When cubic Cs6TeSF2 (Fm-3m) is calculated with r2SCAN+D4 (remark: doubtful: the cell and its end members may not have kept one structure), the ΔH_mix relative to Cs3TeF (Pm-3m) and Cs3SF (Pm-3m) is 6.462 meV atom⁻¹.